Simulation summary

Al2Hf3InNiRh2 (Cm), neutral Al antisite on the Rh site (Al_Rh), 27-atom simulation cell / mBEEF / N(E) within ~0.4 eV of E_F 0.392 states/eV per atom
Hf3Ti2Ge3 (P63/mcm), Bi substituting for Ge, 1 in 12 / HSEsol / N(E) within ~0.4 eV of E_F 0.402 states/eV per atom